Compound, Symmetry, System, Method, Remark, Result
"SF6 on AlN(0001), top Al atoms three-quarters NH2-terminated and one-quarter NH3-terminated", -, "molecular adsorption, coverage 1.00 nm⁻²", rev-vdW-DF2//r2SCAN+rVV10, not checked against measurements; the slab has an unscreened polarization field, adsorption energy (negative if bound) -0.19 eV
"polar orthorhombic (Pca21) Hf0.5Zr0.5O2 with La on 6.25% of the cation sites, Y on 6.25% of the cation sites and compensating vacancies on 3.12% of the O sites", -, "stress-free, one quasi-random Hf14Zr14La2Y2O62 cell, uniform polarization reversal with oxygen crossing the cation planes, through Pbcm", DFT (PBEsol), not checked against measurements, "switching barrier 156.6 meV per formula unit; energy of the reversed state relative to the start, with the dopants left in place 33.8 meV per formula unit; spontaneous polarization (half the charge switched along c) 70.5 μC/cm²"
bare rutile SnO2(110), -, 1.29 nm² cell, r2SCAN+rVV10, sensitive to the slab's thickness, highest occupied level of the slab (relative to vacuum) -7.84 eV; lowest unoccupied level of the slab (relative to vacuum) -6.40 eV
bare W(110), -, "reaction Ru(EtCp)2 → C14H17Ru* + H* (by C-H scission; Ru(EtCp)2 = bis(ethylcyclopentadienyl)ruthenium) at a full inhibitor layer of aniline (bound by aniline → C6H6N* + ½ H2; 2.0 per nm²), 1.48 nm² cell, gas at 10 Pa", transition-state theory on r2SCAN+rVV10, not checked against measurements; with estimated vibrations, Arrhenius activation energy of the reaction from the adsorbed state (250 °C) 0.24 eV; log10 of the prefactor of the reaction from the adsorbed state in s⁻¹ (250 °C) 12.6; log10 of the rate constant of the reaction from the adsorbed state in s⁻¹ (250 °C) 10.3; log10 of the reverse rate constant in s⁻¹ (250 °C) 4.5; log10 of the reaction probability per collision (250 °C) 0.0
"methylated a-SiO2 representing SiOCH, with surface densities of 2.8 nm⁻² for Si-CH3 and 1.4 nm⁻² for OH", -, "reaction OH* + AcOH → OAc* + H2O (AcOH = acetic acid), slab cell with a surface area of 1.45 nm²", optB88-vdW//r2SCAN+rVV10, r2SCAN+rVV10 missed its lab check on barriers; one patch of a glass that a learned potential made; the slab may have a lower form, transition-state energy (relative to the separated reactants) -0.04 eV
amorphous In-Ga-Zn oxide (In:Ga:Zn = 4:1:1), -, "O atom (bonded to 2 In and 2 Ga; 2.62 Å from the defect) at interstitial H (charge -1; as a hydroxyl; nearest metals Zn at 2.2 Å, In at 2.4 Å, In at 2.6 Å, Ga at 2.7 Å and Zn at 3.2 Å)", HSE06 on r2SCAN geometries, "such values missed their lab check; a learned potential made the glass; the structure isn't a minimum in HSE06; metals trap two of the electrons, and in HSE06 such forms are almost never as stable as charge +1; includes a lasting rearrangement of the glass; the sign means little, as η is near 1", quadrupole coupling C_Q of ¹⁷O -2.31 MHz
diamond cubic elemental silicon, Fd-3m, substitutional Au impurity, r2SCAN with HSE06 band edges, -, zero phonon line (electron capture at charge +1) 0.73 eV
Al substituted at the Ni position in non-crystalline Ni50Zr50, -, averaged over sites, r2SCAN meta-GGA, this method missed its lab check; a learned potential made the glass; some hops differ from the host atom's; only 2 sites gave a value; sites were chosen for an easy hop of the host's atom, activation energy of the vacancy hop relative to Ni's own (barrier difference less binding) -0.20 eV
CaMo6S8, R-3, r²SCAN geometry, HSE06 hybrid DFT, -, "product ρλ of resistivity and mean free path (constant mean free path, along a) 46.6 ×10⁻¹⁶ Ω m²; product ρλ of resistivity and mean free path (constant mean free path, along c) 36.2 ×10⁻¹⁶ Ω m²; product ρλ of resistivity and mean free path (constant mean free path, from the conductivity's mean over directions) 42.6 ×10⁻¹⁶ Ω m²"
clean (100) surface of TiN, -, "reaction Ru(EtCp)(dmpd) → Ru(dmpd)* + EtCp* (Ru(EtCp)(dmpd) = (2,4-dimethylpentadienyl)(ethylcyclopentadienyl)ruthenium) at a full inhibitor layer of pyridine (bound by pyridine → C5H4N* + ½ H2; 4.5 per nm²), less one molecule per cell,, at a gas pressure of 10 Pa, in a 1.78 nm² simulation cell", transition-state theory on optB88-vdW//r2SCAN+rVV10, "not checked against measurements; from a constrained structure, not a true saddle; its electronic state is in doubt; with estimated vibrations", Arrhenius activation energy of the reaction from the adsorbed state (250 °C) 6.16 eV; log10 of the rate constant of the reaction from the adsorbed state in s⁻¹ (250 °C) -45.4
ZnO (P63mc) at a doping level of 2.6×10²¹ cm⁻³ (6.25% substitution of Zn by Al), -, "ordered array of charge-neutral dopants, undoped r2SCAN cell parameters, dopant point group 3m", r2SCAN meta-GGA, not checked against measurements, mean nearest-neighbor distance of Al 1.798 Å; shortest nearest-neighbor distance of Al 1.787 Å; longest nearest-neighbor distance of Al 1.802 Å; displacement of Al from the lattice site 0.01 Å; mean nearest-neighbor distance of the replaced atom in the undoped host 1.973 Å
non-crystalline InGaZnO4 formed by cooling at 270 kelvin per picosecond, -, "O atom (bonded to 1 In and 3 Ga; 2.96 Å from the defect) at interstitial H (charge -1; as H on metal; nearest metals Ga at 1.5 Å, Zn at 2.5 Å, In at 2.6 Å, Zn at 2.9 Å and In at 3.3 Å)", LAK on r2SCAN geometries, such values missed their lab check; a learned potential made the glass; usually not the lowest form at this charge, quadrupole coupling C_Q of ¹⁷O 3.09 MHz
uncovered (111) face of CoSi2 with a terminal silicon–cobalt–silicon trilayer, -, "W atom (in Cl2W; bonded to 2 Cl, and to 4 Si and 3 Co of the surface) of reacted WCl5 (split into Cl2W (on Co and Si), 2 × Cl (on Si) and Cl (on Co and Si)), surface coverage 0.91 nm⁻²", r2SCAN ΔSCF on r2SCAN+rVV10 geometries, "its lab check passed, but had no case like this; its calibration, in a metal, may not carry over; other products may be lower; less sure for a transition metal in a compound", "core-level W 4f7/2 binding energy (from the Fermi level, calibrated to one measured line) 31.44 eV"
polar orthorhombic (Pca21) ZrO2 with Mg on 3.12% of the cation sites and compensating vacancies on 1.56% of the O sites, -, "zero stress, one Zr31MgO63 special quasirandom structure (SQS)", r2SCAN meta-GGA, not checked against measurements, lattice constant a 5.277 Å; lattice constant b 5.070 Å; lattice constant c 5.107 Å
"m-HfO2 (111) slab in vacuum (P21/c, 5 cation layers)", -, each surface carrying 1 added H2O per 49 Å², r2SCAN+rVV10, not checked against measurements; sensitive to the arrangement of H; the k-mesh can miss a band edge, ionisation energy (mean of both faces) 7.05 eV; electron affinity (mean of both faces) 2.38 eV; calculated band gap (counting any surface states) 4.67 eV
hydroxylated α-Al2O3(0001) slab bearing 15.3 bridging OH per square nanometer of surface, -, "band of the Mo-O stretch of O bonded to Mo (one mode per cell) at the reacting site after the step O-H* + MoOCl4 → O-MoOCl3* + HCl, A_cell = 1.4 nm²", DFT (PBEsol), such values missed their lab check in r2SCAN+rVV10; the product may have lower forms, harmonic wavenumber 990 cm-1
asymmetric 46.4° grain boundary (12 -11 5)/(16 -3 -5) (Σ29) in CsCl-type NiAl, -, -, LAK + Landauer transport, the same calculation in r2SCAN missed its lab check on pure metals' clean boundaries, specific resistance 0.707 fΩ m²; mean electron reflection probability (incident from the (12 -11 5) grain) 43.6 %; mean electron reflection probability (incident from the (16 -3 -5) grain) 40.5 %; Landauer conductance per area 0.5945 ×10¹⁵ S/m²
Al-doped HfO2/SiO2/Si(001), -, model's 2 Si atoms bonded to three Si and one O in the Si in a stack, PBEsol on HSE06 geometries, atoms' shifts narrowly missed their lab check; one small model of the interface; the frozen core made Si's shifts 12% too large in test molecules, mean initial-state Si 2p binding-energy shift (relative to the mean line inside the Si) 0.56 eV; lowest initial-state Si 2p binding-energy shift (relative to the mean line inside the Si) 0.54 eV; highest initial-state Si 2p binding-energy shift (relative to the mean line inside the Si) 0.57 eV
the gas-phase dissociation Al(nBu)Cl2 → AlCl2 + nBu, -, -, r2SCAN-D4//ωB97X-D3(BJ), not checked against measurements, bond dissociation energy at 0 K 3.13 eV
CH3CH2CH3(ads) → CH3CHCH3(ads) + H(ads) on Al-terminated γ-TiAl(110), -, -, rev-vdW-DF2, not checked against measurements, reaction energy (each species adsorbed separately) 0.20 eV
reaction Ru(cymene)(chd)* → Ru(cyclo[CH2CHCHCHCHCH])(cymene)* + H* on Ru(0001) precovered with 10.1 H per nm², -, "1.59 nm² cell, chd: 1,3-cyclohexadiene, cymene: p-cymene", harmonic transition-state theory on r2SCAN+rVV10//rev-vdW-DF2, "the same calculation in rev-vdW-DF2 missed its lab check on clean surfaces' barriers; the search may have missed a lower arrangement of the layer; may be too fast, as any rise to the separated fragments isn't counted", log10 of the forward rate constant in s⁻¹ (200 °C) 6.1; log10 of the forward rate constant in s⁻¹ (300 °C) 7.3; log10 of the forward rate constant in s⁻¹ (400 °C) 8.2
interstitial H near the interface of amorphous HfO2 on amorphous SiO2, -, "0.7 Å into the amorphous SiO2 from interface 2, bonded to 1 O at charge +1, bonded to 1 Hf at charge -1, Fermi level at the VBM of amorphous HfO2, against H2 molecules", HISS, one site in one model; its depth differs with its charge; not checked against measurements, formation energy (charge +1) -3.82 eV; formation energy (charge -1) 4.96 eV
bare (001) surface of C54-TiSi2, -, "reacted MoO2Cl2 (split into ClMoO2 (on Si and Ti) and Cl (on Ti)), surface coverage 0.64 nm⁻²", r2SCAN on r2SCAN+rVV10 geometries, "the thin slab distorts; the surface is metastable, as it has a lower form; other products may be lower", work function with the adsorbate 4.26 eV
gas-phase dissociative electron attachment e⁻ + SnMe(OH)3 → SnMe(OH)2⁻ + OH, -, -, ωB97M-V//ωB97X-D3(BJ), not checked against measurements, thermochemical threshold energy at 0 K 1.63 eV
C2H2 on the mixed hafnium/nitrogen-terminated HfN (100) surface, -, -, RPBE//rev-vdW-DF2, the same calculation in rev-vdW-DF2 missed its lab check on binding energies; the program warned about an electronic state, harmonic free energy of adsorption at 10 Pa (200 °C) -0.27 eV; harmonic free energy of adsorption at 10 Pa (300 °C) -0.03 eV; harmonic free energy of adsorption at 10 Pa (400 °C) 0.21 eV
gaseous YOF, -, name: fluorooxoyttrium, ωB97M-V without VV10//ωB97X-D3(BJ), -, dipole moment 7.79 D
(110) surface of molybdenum carrying 0.9 Br per nm² on the terrace, -, "etch step *MoBr2 + *Br → MoBr3(g) (the Mo is an adatom, and takes Br from the terrace), A = 1.12 nm² per surface cell", r2SCAN+rVV10, other bonds change too; the saddle may be that of another motion, "Mo-Br distance at the transition state (a bond that the reaction forms) 2.75 Å; Mo-Br distance at the transition state (a bond that the reaction breaks, shorter of two) 4.21 Å; Mo-Br distance at the transition state (a bond that the reaction breaks, longer of two) 5.27 Å; lower bound on the transition state's imaginary frequency 54 cm-1"
Pb-substituted anatase TiO2 with 1 Pb on the Ti sublattice and 1 vacancy on the O sublattice per 12 f.u., -, "most stable arrangement identified, P1 cell fully relaxed at 0 GPa", r2SCAN+rVV10, not checked against measurements; the anatase cell is partly reconstructed, share of O in the valence band edge 0.85; share of Pb in the valence band edge 0.08; share of Ti in the valence band edge 0.06; share of Ti in the conduction band edge 0.93; share of O in the conduction band edge 0.07
amorphous gallium-zinc oxide (1:5 Ga:Zn), -, "Zn atom (bonded to 3 O and 1 H; to 4 O without the defect; 1.74 Å from the defect) at an O vacancy holding one H (charge +1; as H on metal; the missing O was bonded to 2 Ga and 1 Zn; nearest metals Ga at 1.7 Å, Zn at 1.8 Å, Ga at 3.0 Å, Zn at 3.5 Å and Zn at 3.5 Å)", LAK on r2SCAN geometries, such values missed their lab check; a learned potential made the glass; includes a lasting rearrangement of the glass, quadrupole coupling C_Q of ⁶⁷Zn 22.9 MHz
the gas-phase dissociative electron attachment e⁻ + GaMeBr → GaBr⁻ + CH3, -, -, PBE0-D3(BJ)//ωB97X-D3(BJ), not checked against measurements, thermochemical threshold energy at 0 K 0.54 eV
fluorinated β-Ga2O3 (010) surface with an F coverage of 11.6 nm⁻², -, "reaction Ga* + F* + HCOOH(g) → Ga(HCOO)* + HF(g) at a top Ga atom (originally bonded to 3 F and 2 O), A = 1.37 nm² per surface cell", rev-vdW-DF2//r2SCAN+rVV10, "not checked against measurements; the surface is metastable, as it has a lower form", reaction energy of the ligand's uptake -0.89 eV
Rh(cyclo[CH2CH2CHCHCH2CHCHCH])Cp adsorbed on Rh(211), -, -, rev-vdW-DF2, "some starts fell apart, so it may be short-lived", net Bader charge on the adsorbate -0.27 e; work function change on adsorption (one adsorbate per 1.78 nm²) -0.84 eV; highest harmonic wavenumber of the adsorbate 3106 cm-1